Calculated properties

AgI2Br in P21/c
functional: r2SCAN+rVV10
mean Bader charge (Ag): 0.44 e
mean Bader charge (I): 0.00 e
mean Bader charge (Br): -0.44 e

Rb3CaHg2Cl9 in P-3m1
functional: r2SCAN+rVV10
mean Bader charge (Rb): 0.90 e
mean Bader charge (Ca): 1.57 e
mean Bader charge (Hg): 0.98 e
mean Bader charge (Cl): -0.69 e

C6H12MnN8O4 in P-1
functional: r2SCAN+rVV10
mean Bader charge (Mn): 1.62 e
mean Bader charge (C): 0.32 e
mean Bader charge (O): -0.97 e
mean Bader charge (N): -0.37 e
mean Bader charge (H): 0.27 e

calcium aluminum antimonide Ca3AlSb3 in Pnma
functional: r2SCAN+rVV10
mean Bader charge (Ca): 1.41 e
mean Bader charge (Al): 1.57 e
mean Bader charge (Sb): -1.94 e

C35H24Cu2N2O14 in P-1
functional: r2SCAN+rVV10
mean Bader charge (N): -1.30 e
mean Bader charge (H): 0.08 e
mean Bader charge (Cu): 1.20 e
mean Bader charge (C): 0.44 e
mean Bader charge (O): -1.21 e

PdSBrCl in P-1
functional: r2SCAN+rVV10
mean Bader charge (Pd): 0.53 e
mean Bader charge (S): -0.03 e
mean Bader charge (Br): -0.04 e
mean Bader charge (Cl): -0.46 e

HfTi2NiPd3As4 in Pm
functional: DFT-r2SCAN
mean Bader charge (Hf): 1.73 e
mean Bader charge (Ti): 1.48 e
mean Bader charge (Ni): -0.08 e
mean Bader charge (Pd): -0.49 e
mean Bader charge (As): -0.78 e

WMoTe2Se2 in P3m1
functional: r2SCAN+rVV10
mean Bader charge (W): 0.95 e
mean Bader charge (Mo): 0.86 e
mean Bader charge (Te): -0.32 e
mean Bader charge (Se): -0.59 e

Rb2Y2NpS6 in C2/m
functional: r2SCAN+rVV10
mean Bader charge (Rb): 0.83 e
mean Bader charge (Y): 2.03 e
mean Bader charge (Np): 2.05 e
mean Bader charge (S): -1.29 e

La5KC2Cl10 in P21/c
functional: r2SCAN+rVV10
mean Bader charge (K): 0.87 e
mean Bader charge (La): 1.91 e
mean Bader charge (C): -1.34 e
mean Bader charge (Cl): -0.78 e

intermetallic LaRhHg in Cmcm
functional: DFT-r2SCAN
mean Bader charge (La): 1.44 e
mean Bader charge (Rh): -1.01 e
mean Bader charge (Hg): -0.42 e

C22H42Cl4N4Pd in C2/m
functional: r2SCAN+rVV10
mean Bader charge (N): -1.31 e
mean Bader charge (H): 0.05 e
mean Bader charge (Pd): 0.64 e
mean Bader charge (C): 0.22 e
mean Bader charge (Cl): -0.58 e

Ba2Ag4Sn3Ge in P-4m2
functional: DFT-r2SCAN
mean Bader charge (Ba): 1.29 e
mean Bader charge (Ag): -0.47 e
mean Bader charge (Sn): -0.13 e
mean Bader charge (Ge): -0.31 e

rubidium indium tin bromide Rb2InSnBr5 in Cmc21
functional: r2SCAN+rVV10
mean Bader charge (Rb): 0.85 e
mean Bader charge (In): 0.68 e
mean Bader charge (Sn): 1.18 e
mean Bader charge (Br): -0.71 e

CaIrZnAl in Amm2
functional: DFT-r2SCAN
mean Bader charge (Ca): 1.39 e
mean Bader charge (Ir): -2.80 e
mean Bader charge (Zn): -0.04 e
mean Bader charge (Al): 1.45 e

calcium palladium bismuth antimonide Ca2Pd4BiSb3 in P-4m2
functional: DFT-r2SCAN
mean Bader charge (Ca): 1.47 e
mean Bader charge (Pd): -0.69 e
mean Bader charge (Bi): 0.20 e
mean Bader charge (Sb): -0.13 e

MnGeO in Pmn21
functional: DFT-r2SCAN
mean Bader charge (Mn): 1.18 e
mean Bader charge (Ge): 0.13 e
mean Bader charge (O): -1.31 e

Ti5Fe4Co in P4/mmm
functional: DFT-r2SCAN
mean Bader charge (Ti): 1.29 e
mean Bader charge (Fe): -1.30 e
mean Bader charge (Co): -1.25 e

PdCu5Zn2 in Pbam
functional: DFT-r2SCAN
mean Bader charge (Pd): -0.52 e
mean Bader charge (Cu): -0.02 e
mean Bader charge (Zn): 0.31 e

Zr6CON in P42nm
functional: DFT-r2SCAN
mean Bader charge (Zr): 0.99 e
mean Bader charge (C): -2.40 e
mean Bader charge (O): -1.52 e
mean Bader charge (N): -2.01 e

intermetallic MnNiIr2 in I4/mmm
functional: DFT-r2SCAN
mean Bader charge (Mn): 0.94 e
mean Bader charge (Ni): 0.22 e
mean Bader charge (Ir): -0.58 e

strontium manganese iridium germanide SrMnIrGe2 in I-4m2
functional: DFT-r2SCAN
mean Bader charge (Sr): 1.38 e
mean Bader charge (Mn): 0.63 e
mean Bader charge (Ir): -1.11 e
mean Bader charge (Ge): -0.45 e

FeC3O3Se in P-1
functional: r2SCAN+rVV10
mean Bader charge (Fe): 0.73 e
mean Bader charge (C): 0.99 e
mean Bader charge (O): -1.19 e
mean Bader charge (Se): -0.14 e

double perovskite YBa2SbO6 in Fm-3m
functional: DFT-r2SCAN
mean Bader charge (Ba): 1.58 e
mean Bader charge (Y): 2.22 e
mean Bader charge (Sb): 3.05 e
mean Bader charge (O): -1.41 e